Calculated properties

CCSD(T)//PBE0-D3(BJ) predicts that the gas-phase reaction Ru(cymene)(tmm) → Ru(cymene) + tmm (cymene: p-cymene, tmm: trimethylenemethane) (remark: not checked against measurements; a species has a lower, rearranged form) has a ΔH_298K of reaction of 537.0 kJ mol⁻¹. scalar-relativistic r2SCAN predicts that an isolated pair of neutral Na and Cl atoms (lowest electronic state found, positive if the Cl end is positive) has a dipole moment at a separation of 0.9 Å of -1.21 D, a dipole moment at a separation of 1 Å of -1.30 D, a dipole moment at a separation of 1.1 Å of -1.79 D, a dipole moment at a separation of 1.2 Å of -2.74 D, a dipole moment at a separation of 1.3 Å of -3.97 D and a dipole moment at a separation of 1.4 Å of -5.10 D. RPBE predicts that cubic gallium(III) arsenide [F-43m] (under uniaxial compression along [111], all other stress components relaxed) (remark: not checked against measurements; in r2SCAN an instability sets in before the peak) has a theoretical compressive strength at the first true-stress peak of 19.2 GPa and a compressive engineering strain at peak stress of 20 %. DLPNO-CCSD(T)/CBS//B3LYP-D4 plus ωB97M-V/SMD solvation predicts that splitting of SiF<sub>3</sub>–CH<sub>3</sub> (a cluster mimicking low-k organosilica) at the Si–C bond by F⁻ in water (1 further explicit water, etchant at 1 mol/L, associative path) (remark: this method missed its lab check; no saddle was found, so a constrained structure stands in for it; in ωB97M-V/SMD it lies below a neighboring minimum, so is no barrier from that side; with so few waters the separated reactants lie too high, so the etchant seems too reactive) has a G<sub>rel</sub> of the 1st TS (forming Si–F bond, 25 °C, zero at separated reactants) of 27.0 kJ mol⁻¹. ωB97M-V without VV10//ωB97X-D3(BJ) gives gaseous InF3(CO) (name: carbonyltrifluoroindium) a μ<sub>tot</sub> of 2.95 D. HSE06 on r2SCAN geometries predicts that an O atom (bonded to 1 In, 2 Ga and 1 Zn at 1.94 to 2.24 Å) in am-InGaZnO<sub>4</sub> (melt-quench model no. 1, without defects) (remark: such values missed their lab check; a learned potential made the glass) has a ¹⁷O quadrupole coupling C_Q (eQV_zz/h) of 2.53 MHz. r2SCAN-D4/SMD//B3LYP-D4 predicts that the aqueous GaF<sub>2</sub>(H<sub>2</sub>O)-OGa(OH)<sub>2</sub>(H<sub>2</sub>O) + HF + H<sub>3</sub>O⁺ reaction (Ga–O cleavage, Ga<sub>2</sub>O<sub>3</sub> cluster model) (explicit solvation by 3 extra waters, 1 molar etchant in preassociated form, bond from metal to entering group formed first) (remark: this method missed its lab check; the change with temperature is unreliable; the metal has fewer neighbors than in many solids, so may react far more easily than its film; the metal may hold too few waters; ωB97M-V's barriers on metals are below measured ones; forms with a further bridge, which can be much lower, were left out) has a log10 of the reaction rate per bond in 1/s from the Eyring equation at 80 °C with the preassociated etchant complex at 1 M of 6.8. PBEsol ΔSCF on HSE06 geometries gives an In atom (bonded to 3 O at 2.09 to 2.35 Å and 2 As at 2.66 to 2.84 Å; 0.2 Å into the In0.5Ga0.5As from the interface) in a stack of Al2O3 on cation-terminated In0.5Ga0.5As(001) (remark: atoms' shifts narrowly missed their lab check; one small model of the interface; the alloy is an ordered stand-in) an In 3d core-level shift with respect to the mean binding energy in the In<sub>0.5</sub>Ga<sub>0.5</sub>As interior of 0.22 eV, an In 3d XPS shift (initial-state part, referenced to the average peak position inside the In<sub>0.5</sub>Ga<sub>0.5</sub>As) of -0.15 eV and a final-state (relaxation) component of the In 3d chemical shift referenced to the mean peak position inside the In<sub>0.5</sub>Ga<sub>0.5</sub>As of 0.37 eV. PBE0-D3(BJ) predicts that the gas-phase reaction In(NMe2)2(OiPr) → In(NMe2)(OiPr) + NMe2 has a reactant In-N distance to the leaving group of 2.014 Å, a summed Wiberg-Mayer bond order to the departing ligand of 0.87, a relaxed force constant of the bond that breaks of 242 N/m, a Bader charge of the leaving ligand in the reactant of -0.51 e and an electronic dissociation energy to frozen fragments of 224 kJ mol⁻¹. ωB97M-V/SMD//B3LYP-D4 predicts that the acidic hydrolysis of PH(O)(OCH<sub>2</sub>CH<sub>3</sub>)-OCH<sub>2</sub>CH<sub>3</sub> at the P-O bond by H<sub>3</sub>O⁺ in aqueous solution (with 3 extra explicit water molecules and 1 M etchant, via an associative route) (remark: this method missed its lab check; in ωB97M-V/SMD it lies below a neighboring minimum, so is no barrier from that side; probably too high, as the hydronium must stay beside the bond) has a Gibbs free energy change from the isolated reactants to the third transition state (coupled P-O cleavage and H transfer) at 25 °C of 94.5 kJ mol⁻¹. transition-state theory on r2SCAN+rVV10 predicts that the reaction O-H* + Hf(NMe2)4 → O-Hf(NMe2)3* + HNMe2 (Hf(NMe2)4 = tetrakis(dimethylamido)hafnium) at a full inhibitor layer of bis(dimethylamino)dimethylsilane (bound by SiMe2(NMe2)2 + H* → SiC4H12N* + C2H7N; 1.7 per nm²) on amorphous HfO<sub>2</sub> film surface with an areal OH density of 6.7/nm² (at a gas pressure of 10 Pa, in a 1.19 nm² simulation cell) (remark: not checked against measurements; from a constrained structure, not a true saddle; includes a rearrangement of the surface; one patch of a glass that a learned potential made; the top may be a constrained point on the way into the layer; with estimated vibrations) has an Arrhenius activation energy of the reaction from the adsorbed state at 250 °C of 1.11 eV, a log10 of the frequency factor for reaction of the adsorbed molecule in s⁻¹ at 250 °C of 7.5, a log10 of the first-order rate constant for reaction of the adsorbed species, in s⁻¹, at 250 °C of -3.2, a log10(k<sub>rev</sub>/s⁻¹) at 250 °C of 0.3 and a base-10 logarithm of the reactive sticking coefficient, 250 °C of -14.6. HSE06-D3(BJ)//r2SCAN+rVV10 gives the etch step *NH + HBr(g) → Br (on 1 Al) + *NH-H (HBr splitting its H-Br bond) on AlN(10-10) with each surface Al terminated by one F and each surface N by one H (simulation box with 0.93 nm² in-plane area) (remark: not checked against measurements) an activation energy from the adsorbed state of 2.27 eV, a ΔE<sub>TS</sub> vs. isolated reactants of 1.81 eV, a back-reaction barrier of 0.25 eV and an overall barrier height (largest energy of any state relative to any preceding state) of 2.27 eV.